formula & symmetry & case & method & remark & result \\
\hline
monoclinic GeH$_3$BCl$_5$PSi & P2$_1$/m & under 1 GPa & DFT-LDA & doubtful & directionally averaged hole effective mass (harmonic mean) 1.652 mₑ \\
NaGaS2 & I-42d & - & DFT (PBEsol) & - & directionally averaged hole effective mass (harmonic mean) 0.618 mₑ; polycrystalline shear modulus in the Voigt-Reuss-Hill approximation 11.12 GPa; E$_{VRH}$ 30.24 GPa; single-crystal elastic constant C11 79.27 GPa; single-crystal elastic constant C12 29.79 GPa \\
SnSiO4 & F-43m & - & r2SCAN meta-GGA & doubtful & directionally averaged hole effective mass (harmonic mean) 2.580 mₑ \\
Pb2LaTaO6 & C2/m & - & r2SCAN meta-GGA & - & directionally averaged hole effective mass (harmonic mean) 0.881 mₑ \\